Computed values

* β-silicon nitride in P6$_{3}$/m, $\mathrm{Au_{Si}}$, charge 0, spin 1/2, about C1 symmetry, nucleus: N with 2 Si at 1.69 Å and 1 Au at 2.14 Å, with the most spin: DD-PBE0 on HSE06 geometries (remark: the ground state is unsure) a$_{iso}$(¹⁴N) 44.3 MHz, ¹⁴N anisotropic hyperfine constant b (A∥ = a + 2b) 18.6 MHz, ¹⁴N nuclear quadrupole coupling constant 3.78 MHz, spin-up minus spin-down electron count in the atom's Voronoi cell 0.365 electrons
* wurtzite gallium nitride in P6$_{3}$mc, $\mathrm{P_{N}}$, charge +1, spin 1/2, about C1 symmetry, nucleus: N with 4 Ga at 1.92 to 1.97 Å, 3.22 Å from the atom with the most spin: DD-PBE0 on HSE06 geometries a$_{iso}$(¹⁴N) 5.31 MHz, ¹⁴N anisotropic hyperfine constant b (A∥ = a + 2b) 5.14 MHz, ¹⁴N nuclear quadrupole coupling constant -0.46 MHz, spin-up minus spin-down electron count in the atom's Voronoi cell 0.095 electrons
* sinoite (disilicon dinitride oxide), $\mathrm{Fe_{Si}}$, charge -2, spin 2, about C1 symmetry, nucleus: N with 2 Si at 1.64 Å and 1 Fe at 1.98 Å, 1.98 Å from the atom with the most spin, mean of 2 alike: hybrid DFT (HSE06) a$_{iso}$(¹⁴N) 2.63 MHz, ¹⁴N anisotropic hyperfine constant b (A∥ = a + 2b) 0.55 MHz, ¹⁴N nuclear quadrupole coupling constant 1.23 MHz, quadrupolar asymmetry parameter η$_{Q}$ 0.82, spin-up minus spin-down electron count in the atom's Voronoi cell 0.062 electrons, l = 0 projected spin population in the atom's PAW sphere 0.003 electrons
* wurtzite aluminum nitride in P6$_{3}$mc, nearest-neighbor $\mathrm{H_{i}}$–$\mathrm{O_{N}}$ pair, charge +1, spin 1/2, about Cs symmetry, nucleus: N with 4 Al at 1.89 to 1.92 Å and 1 H at 2.14 Å, 2.14 Å from the atom with the most spin: DD-PBE0 on HSE06 geometries (remark: this charge is never the stable one) a$_{iso}$(¹⁴N) 8.67 MHz, ¹⁴N anisotropic hyperfine constant b (A∥ = a + 2b) 2.94 MHz, ¹⁴N nuclear quadrupole coupling constant 0.21 MHz, spin-up minus spin-down electron count in the atom's Voronoi cell 0.051 electrons